At the r²SCAN+rVV10 level, the reaction O-[C3H9Si]* + MoOF4 → O-MoOF3* + [C3H9Si]F at a full inhibitor layer of (dimethylamino)trimethylsilane (bound by SiMe3(NMe2) + H* → SiC3H9* + C2H7N; 2.8 per nm²) on amorphous SiO$_2$ surface bearing 4.1 OH groups per nm² (1.45 nm² periodic slab model) (remark: an unconfirmed saddle; one patch of a glass that a learned potential made; the slab has a lower form) shows a Bader charge of the reacting O atom at the transition state of -1.46 e, a Bader charge of the reacting Si atom at the transition state of 2.98 e, a Bader charge of the reacting Mo atom at the transition state of 3.02 e and a Bader charge of the reacting F atom at the transition state of -0.80 e.